{"formula": "Rh(111) (clean surface)", "case": "ordered monolayer of the phosphonic acid C6H7O3P (R-PO(OH)2 → RPO3H* + ½ H2, R = phenyl), molecular coverage 3.22 nm⁻², 1 per periodic cell", "xc": "BEEF-vdW on rev-vdW-DF2 geometries", "remark": "not checked against measurements", "monolayer formation energy per molecule from the uncoated substrate and the vapor (negative values favorable) [eV]": -1.28, "work function of the unfunctionalized surface [eV]": 5.37}
{"formula": "amorphous phase of In-Ga-Zn-O with 3:2:1 cation stoichiometry", "case": "O atom (bonded to 1 In and 2 Ga; 2.83 Å from the defect) at an O vacancy (charge 0; the missing O was bonded to 2 In and 2 Ga; nearest metals Ga at 1.7 Å, Ga at 1.8 Å, In at 2.0 Å, In at 2.4 Å and In at 3.5 Å)", "xc": "r2SCAN", "remark": "such values missed their lab check; a learned potential made the glass; includes a lasting rearrangement of the glass", "oxygen-17 quadrupolar coupling C_Q [MHz]": 4.58, "quadrupolar asymmetry parameter ηQ": 0.37}
{"formula": "cubic gallium antimonide", "case": "Ga antisite on the Sb site adjacent to a Sb vacancy (GaSb–VSb), q = -1", "xc": "r2SCAN", "Bader effective charge of an individual Ga atom at a distance of 1.7 Å from the defect center [e]": 0.21, "Bader effective charge of an individual Ga atom at a distance of 2.2 Å from the defect center [e]": 0.00, "average partial charge from Bader analysis of 2 gallium atoms 3.2 Å away from the defect center [e]": 0.23, "Bader effective charge of an individual Ga atom at a distance of 3.3 Å from the defect center [e]": 0.23, "Bader effective charge of an individual Sb atom at a distance of 3.5 Å from the defect center [e]": -0.30, "Bader effective charge of an individual Sb atom at a distance of 3.7 Å from the defect center [e]": -0.32}
{"formula": "Si₄O₅N₂/Si(001) stack", "case": "Si atom (bonded to 1 H at 1.50 Å and 3 Si at 2.32 to 2.36 Å; 4.6 Å from the defect's centre; 0.9 Å into the Si from the interface) at interstitial H (charge +1; 1.3 Å into the Si from the interface) in a stack", "xc": "PBEsol ΔSCF on HSE06 geometries", "remark": "atoms' shifts narrowly missed their lab check; one small model of the interface; the frozen core made Si's shifts 12% too large in test molecules", "BE(Si 2p) − mean BE(Si 2p inside defect-free Si) [eV]": 0.15, "initial-state Si 2p CLS vs. the mean line of the defect-free Si interior [eV]": -0.12, "total minus initial-state Si 2p binding energy shift, both relative to the interior average of the defect-free Si [eV]": 0.27}
{"formula": "Ir(CH₂CHCH₂)(CO)₃(ads) → Ir(CH₂CHCH)(CO)₃(ads) + H(ads) on Ir(211) at a CH₂CHCH₂ precoverage of 2.2 nm⁻²", "case": "cell cross-section 1.82 nm^2", "xc": "RPBE//rev-vdW-DF2", "ETS relative to the gas-phase reactant [eV]": -0.16}
{"formula": "RhCl(CO)₂ + Cl₂ → RhCl₃(CO)₂ (gas phase, oxidative addition)", "xc": "PBE0-D3(BJ)//ωB97X-D3(BJ)", "remark": "the same calculation in ωB97M-V missed its lab check on transition metals' reaction enthalpies", "enthalpy of reaction at 298 K [kJ mol⁻¹]": -141.7}
{"formula": "an intermediate of the gas-phase ligand exchange MoCl4 + Al(C2H5)3 → Mo(C2H5)Cl3 + Al(C2H5)2Cl", "case": "triplet, with both the old and the new bonds", "xc": "PW6B95-D3(BJ)//ωB97X-D3(BJ) (ωB97X-V for some structures)", "remark": "not checked against measurements", "enthalpy minus the summed enthalpies of the isolated reactants, all at 298 K [kJ mol⁻¹]": -115.3}
{"formula": "reaction TiCl₄(g) + 3/2 NH₃(g) → TiN(s) + 1/4 NHNH(g) + 4 HCl(g)", "xc": "optB88-vdW//rev-vdW-DF2", "remark": "this method missed its lab check, putting depositions too far uphill", "reaction energy (electronic) [eV]": 2.77, "reaction free energy at 200 °C with each gas at 1 bar [eV]": 1.43, "reaction free energy at 300 °C with each gas at 1 bar [eV]": 1.23, "reaction free energy at 400 °C with each gas at 1 bar [eV]": 1.03}
{"formula": "Ru(0001) + 1/4 ML O (hcp hollows, 2×2)", "case": "band of the symmetric W-F stretch of F bonded to W (one mode per cell) at the reacting site after the step WF6 → WF5* + F*, supercell cross-section 1.0 nm²", "xc": "r2SCAN+rVV10", "remark": "the product may have lower forms", "mean bond length ⟨r⟩ of the stretching bonds [Å]": 1.833, "bond-parallel Cartesian force constant k∥ between the two bonded atoms [eV/Å²]": 30.1}
{"formula": "bilayer of MoSiGeN4 (N-Si-N-Mo-N-Ge-N from the bottom) on MoSiGeN4 (N-Ge-N-Mo-N-Si-N from the bottom) sliding from AbBcBbA BcCaCcB to AbBcBbA CaAbAaC stacking", "case": "stacking notation starts at the bottom, capitals mark anions", "xc": "optB86b-vdW", "remark": "not checked against measurements", "unit-cell parameter frozen at the single-layer value [Å]": 2.953, "change in the vacuum-to-vacuum electric potential difference, top minus bottom [mV]": -333.9, "magnitude of ΔP_2D/2 on switching (out-of-plane dipole per unit area) [pC/m]": 1.478, "peak interlayer shear stress τ_max [MPa]": 521, "2D elastic tensor component C11 of one layer [N/m]": 489.2, "2D elastic tensor component C12 of one layer [N/m]": 146.4}
{"formula": "the gas-phase protolysis Ti(CH3O)F3 + CH3OH → Ti(CH3O)2F2 + HF", "xc": "PW6B95-D3(BJ)//ωB97X-D3(BJ)", "remark": "the same calculation in ωB97M-V missed its lab check on transition metals' reaction enthalpies", "enthalpy of reaction at 298 K [kJ mol⁻¹]": 29.6}
{"formula": "polar orthorhombic (Pca21) ZrO2 with Er on 6.25% of the cation sites and compensating vacancies on 1.56% of the O sites", "case": "(001) film at -2% biaxial strain, one quasi-random Zr30Er2O63 cell, lowest unconstrained path found for polarization reversal in 32 formula units", "xc": "r2SCAN+rVV10", "remark": "4f levels left out", "V‡ per cation site [Å^3]": 33.29, "calculated Eg (at the transition state) [eV]": 4.16}